DD-PBE0 on HSE06 geometries predicts that a C_O center in α-quartz silicon dioxide (space group #154) (charge 0, spin 1, about C1 symmetry, nucleus: Si with 3 O at 1.61 to 1.62 Å and 1 C at 1.79 Å, 1.79 Å from the atom with the most spin, the higher in isotropic coupling's size of 2 such) (remark: the isotropic part lacks core polarization) has an isotropic ²⁹Si hyperfine coupling a of 34.8 MHz and an axial ²⁹Si hyperfine coupling b (A∥ = a + 2b) of 1.92 MHz.